| Compound | Space group | System | Theory | Remark | Result |
|---|---|---|---|---|---|
| α-cristobalite SiO2(101) with 4.9 single silanols per nm² | - | N atom (in C2CoNO3; bonded to O and Co) of the adsorbed product of the step Co(CO)3(NO) → Co(CO)2(NO)* + CO, coverage 0.61 per nm² | r2SCAN on r2SCAN+rVV10 geometries | the product may have lower forms | ground-state QTAIM charge of N 0.13 e; q_Bader(N) with the core hole (hole charge included) -0.28 e; ΔN_Bader of the adsorbate (core-hole state minus ground state, overestimates charge transfer) 0.14 |
| hexagonal GaN | - | Sc replacing Ga complexed with Cd replacing Ga, charge -1 | DFT-r2SCAN | - | Bader charge of one N atom 3.6 Å from the defect center -1.59 e; Bader charge of one Ga atom 4.0 Å from the defect center 1.60 e; Bader charge of one Ga atom 4.1 Å from the defect center 1.62 e; Bader charge of one N atom 4.5 Å from the defect center -1.63 e; average Bader charge of 3 Ga atoms 4.6 Å from the defect center 1.61 e |
| wurtzite AlN | P63mc | Au on Al's site, charge -2 | DFT-r2SCAN | - | Bader charge of one N atom 2.2 Å from the defect center -2.16 e; average Bader charge of 3 N atoms 2.3 Å from the defect center -2.18 e; Bader charge of one Al atom 2.9 Å from the defect center 2.40 e; average Bader charge of 2 Al atoms 3.0 Å from the defect center 2.40 e; average Bader charge of 6 Al atoms 3.1 Å from the defect center 2.40 e; Bader charge of one Al atom 3.2 Å from the defect center 2.40 e |